{"compound": "NiSi", "space_group": "Pnma", "system": "free-standing 1.11 nm thick (001) film, 16 atomic layers, both faces Si-terminated and cut 0.59 Å above the next Ni layer, with 5.9 N atoms/nm² adsorbed in an ordered layer on the top face", "method": "PBEsol on rescaled r2SCAN geometries", "remark": "not checked against measurements", "surface binding energy per adsorbed N atom with respect to ½ N₂ (negative if favourable, not ZPE-corrected) [eV]": -0.22}